DFT results

When AlH3(N(CH3)3) adsorbed on Al/Ni-terminated NiAl(110) precovered with 3.2 CH2CHCH2 per nm² (0.94 nm² cell) is calculated with rev-vdW-DF2, the longest Al-H bond length within the adsorbate is 1.77 Å.